{"formula": "scheelite-type ZrSiO4", "case": "La dopant on a Zr site (La_Zr), on 1 of 4 sublattice sites", "xc": "DFT-PBEsol", "total magnetic moment per cell [Bohr magnetons]": 0.991, "largest on-site spin moment [Bohr magnetons]": 0.140}
{"formula": "rhombohedral LiLa2FeO6", "sg": "R-3", "case": "Br dopant on a Fe site (Br_Fe), on 1 of 4 sublattice sites", "xc": "EV93", "remark": "not the ground state", "total magnetic moment per cell [Bohr magnetons]": 8.997, "largest on-site spin moment [Bohr magnetons]": 2.383}
{"formula": "tetragonal Ag2MnGeS4", "sg": "I-4", "case": "As dopant on a S site (As_S), on 1 of 16 sublattice sites", "xc": "r2SCAN+rVV10", "total magnetic moment per cell [Bohr magnetons]": 1, "largest on-site spin moment [Bohr magnetons]": 4.274}
{"formula": "monoclinic In6P5As", "sg": "Pm", "case": "Si dopant on a P site (Si_P) (site 2 of 5), on 1 of 10 sublattice sites", "xc": "WC", "remark": "doubtful", "total magnetic moment per cell [Bohr magnetons]": 0.003, "largest on-site spin moment [Bohr magnetons]": 0.000}
{"formula": "monoclinic Mg2CdZnO4", "sg": "Pm", "case": "neutral missing Cd atom (V_Cd) (site 2 of 2), simulation box of 32 atoms", "xc": "DFT-PBEsol", "total magnetic moment per cell [Bohr magnetons]": 1.966, "largest on-site spin moment [Bohr magnetons]": 0.408}
{"formula": "Mg2TiSiN4", "sg": "Pmn21", "case": "neutral Si vacancy, 32-atom cell", "xc": "r2SCAN+rVV10", "total magnetic moment per cell [Bohr magnetons]": 4, "largest on-site spin moment [Bohr magnetons]": 0.642}
{"formula": "triclinic ordered ReS1.5Te0.5", "sg": "P-1", "case": "Cl dopant on a S site (Cl_S) (site 2 of 3), on 1 of 18 sublattice sites", "xc": "r2SCAN+D3(BJ)", "total magnetic moment per cell [Bohr magnetons]": 1, "largest on-site spin moment [Bohr magnetons]": 0.548}
{"formula": "α-NiMoO4", "case": "Nb dopant on a Mo site (Nb_Mo) (site 2 of 2), Nb doping level: 25%", "xc": "DFT-r2SCAN", "total magnetic moment per cell [Bohr magnetons]": 7, "largest on-site spin moment [Bohr magnetons]": 1.644}
{"formula": "rhombohedral RbLaTl2I6", "sg": "R3", "case": "neutral missing Tl atom (V_Tl) (site 2 of 2), simulation box of 30 atoms", "xc": "DFT-r2SCAN", "total magnetic moment per cell [Bohr magnetons]": 1, "largest on-site spin moment [Bohr magnetons]": 0.095}
{"formula": "cubic CaSiO3 perovskite", "sg": "Pm-3m", "case": "Rh substituting for Si, 1 in 8", "xc": "vdW-DF2", "total magnetic moment per cell [Bohr magnetons]": 0.999, "largest on-site spin moment [Bohr magnetons]": 0.443}
{"formula": "SrCa2WN4", "sg": "Pmn21", "case": "Ag substituting for Sr, 1 in 4", "xc": "mTASK", "total magnetic moment per cell [Bohr magnetons]": 1, "largest on-site spin moment [Bohr magnetons]": 0.254}
{"formula": "HPbOI", "case": "P dopant on an O site (P_O) in a sheet, P doping level: 16.7%", "xc": "r2SCAN+rVV10", "remark": "doubtful", "total magnetic moment per cell [Bohr magnetons]": 0.500, "largest on-site spin moment [Bohr magnetons]": 0.062}